Task: estimate the vdW-DF3-opt2 result for C₄N₅Se₃ (P-1) (at 4.5 GPa).
Answer: density of states within about 0.4 eV of the Fermi level 0.148 states/eV per atom

Task: estimate the SG4 result for BiTi₂Sc₂Sb (I4mm).
Answer: density of states within about 0.4 eV of the Fermi level 1.095 states/eV per atom

Q: What does r²SCAN give for In₃Ni₂Mn (P4/mmm) (at 6 GPa)?
A: The density of states within about 0.4 eV of the Fermi level is 0.454 states/eV per atom and the largest spin moment on one atom is 3.661 μB.

Task: estimate the r²SCAN result for Cr4FeCoAl6 (Amm2) (on the lattice of FeRu4CoAl6) (remark: doubtful).
Answer: density of states within about 0.4 eV of the Fermi level 0.349 states/eV per atom, spin polarisation near the Fermi level -42.16 % and largest spin moment on one atom 2.968 μB

Q: What does PBEsol give for Au₂Cr (I4/mmm)?
A: The density of states within about 0.4 eV of the Fermi level is 0.686 states/eV per atom, the largest spin moment on one atom is 3.343 μB, the magnetocrystalline anisotropy per volume (positive for an easy axis) is 0.917 MJ/m³ and the orbital moment of the most magnetic element is -0.043 μB.

Q: What does PBEsol give for Ni₉PtFeMn (P4mm) (-2.4% biaxial strain in the (001) plane)?
A: The density of states within about 0.4 eV of the Fermi level is 1.202 states/eV per atom, the spin polarisation near the Fermi level is -26.83 %, the largest spin moment on one atom is 3.128 μB, the energy relative to the unstrained cell is 12.13 meV/atom and the mean in-plane stress, positive in tension is -7.798 GPa.

Q: What does r²SCAN+D3(BJ) give for ordered Nb₀.₅Ta₀.₅S₁.₇₅Te₀.₂₅ (Pm) (on the lattice of Nb2Re2S7Te)?
A: The density of states within about 0.4 eV of the Fermi level is 0.591 states/eV per atom, the shear modulus (Hill average) is 27.51 GPa, the Young's modulus (Hill average) is 72.16 GPa and the Poisson's ratio (Hill average) is 0.311.

Q: What does r²SCAN give for SnCdPb₂Te₄ (Cccm) (-0.8% uniaxial strain along [100])?
A: The density of states within about 0.4 eV of the Fermi level is 0.072 states/eV per atom, the energy relative to the unstrained cell is 0.369 meV/atom and the uniaxial stress, positive in tension is -0.423 GPa.

Task: estimate the r²SCAN result for Hf3CdHg2Ga6 (C2/m) (at 12 GPa).
Answer: density of states within about 0.4 eV of the Fermi level 0.269 states/eV per atom

Task: estimate the PBEsol result for VZnO₃ (R-3).
Answer: density of states within about 0.4 eV of the Fermi level 0.519 states/eV per atom, spin polarisation near the Fermi level 81.97 % and largest spin moment on one atom 0.970 μB

Q: What does AM05 give for HgSrBaGe (P4₂/mmc)?
A: The density of states within about 0.4 eV of the Fermi level is 0.498 states/eV per atom.

Task: estimate the HSE06 result for InCoCa (Pnma) (at 0.5 GPa).
Answer: density of states within about 0.4 eV of the Fermi level 0.599 states/eV per atom